DFT results

## ZrGaSi₂ (Pmma, #51)
r²SCAN results
energy relative to the most stable decomposition products: 36 meV per atom
cohesive energy: 4.93 eV/atom
N(EF): 0.23 per eV per atom

## Hf₃Te₅ (P-1, #2)
r2SCAN+rVV10 results
energy relative to the most stable decomposition products: -2 meV per atom
N(EF): 0.36 per eV per atom

## Cu₂TaO₃ (P2/c, #13)
r²SCAN results
energy relative to the most stable decomposition products: 43 meV per atom
cohesive energy: 5.93 eV/atom
N(EF): 0.05 per eV per atom

## BaGeIrO₆ (P312, #149)
r²SCAN results
energy relative to the most stable decomposition products: 22 meV per atom

## Ti₉V₂Co₂NiC₁₁ (P4/mmm, #123)
r²SCAN results
energy relative to the most stable decomposition products: 52 meV per atom
N(EF): 0.31 per eV per atom

## V₃₃Cr₃B₁₆As₆ (I4, #79)
r²SCAN results
energy relative to the most stable decomposition products: 10 meV per atom
N(EF): 0.36 per eV per atom

## CrTa8Nb7S8 (P4mm)
r2SCAN+rVV10 results
energy relative to the most stable decomposition products: 39 meV per atom
N(EF): 0.48 per eV per atom

## ZrTi₃CrMn₃Fe₄ (R3m, #160)
r²SCAN results
energy relative to the most stable decomposition products: 57 meV per atom
N(EF): 0.56 per eV per atom

## NaCoTaO₄ (P2₁/c, #14)
r2SCAN+U results
energy relative to the most stable decomposition products: 45 meV per atom

## CaSnN₂ (I-42d, #122)
r2SCAN+rVV10 results
energy relative to the most stable decomposition products: 74 meV per atom

## SnSi₅ (P2/m, #10)
r²SCAN results
energy relative to the most stable decomposition products: 47 meV per atom
N(EF): 0.06 per eV per atom

## MgNiFeRuO₆ (R3, #146)
r²SCAN results
energy relative to the most stable decomposition products: 23 meV per atom

## YMo4N5 (Pmma)
r²SCAN results
energy relative to the most stable decomposition products: 4 meV per atom

## MnCu₂ (C2/m, #12)
r²SCAN results
energy relative to the most stable decomposition products: 33 meV per atom
N(EF): 0.35 per eV per atom

## Cs₅GeO₃(NH)(NH₂) (C2/m, #12)
r²SCAN results
energy relative to the most stable decomposition products: 4 meV per atom

## BaLa₂Ga₂As₄ (P2₁/c, #14)
r²SCAN results
energy relative to the most stable decomposition products: 51 meV per atom
cohesive energy: 4.22 eV/atom

## NbCr4C2N (R-3m)
r²SCAN results
energy relative to the most stable decomposition products: 116 meV per atom
N(EF): 0.36 per eV per atom

## AgCuPtS₂ (Pmm2, #25)
r2SCAN+rVV10 results
energy relative to the most stable decomposition products: 28 meV per atom

## Ni₁₂Ga₇GeAs₄ (P-6m2, #187)
r²SCAN results
energy relative to the most stable decomposition products: 47 meV per atom
cohesive energy: 4.11 eV/atom
N(EF): 0.45 per eV per atom

## CdTeS3 (P21/c)
r²SCAN results
energy relative to the most stable decomposition products: 60 meV per atom

## Ba3MgMn6Cu2As6Te2 (Imm2)
r²SCAN results
energy relative to the most stable decomposition products: 53 meV per atom
cohesive energy: 3.69 eV/atom

## Cu₂RhTiO₆ (P-1, #2)
r²SCAN results
energy relative to the most stable decomposition products: 51 meV per atom
N(EF): 0.16 per eV per atom

## Zn₂In₂NbN₅ (P2₁, #4)
r²SCAN results
energy relative to the most stable decomposition products: 17 meV per atom

## Fe₂Co₂B (Pmmn, #59)
r²SCAN results
energy relative to the most stable decomposition products: 26 meV per atom